Crystal  Space group  Functional  Average volume per atom [Å^3/atom]
NiIr4Ga3  I4/mmm  DFT-r2SCAN  13.5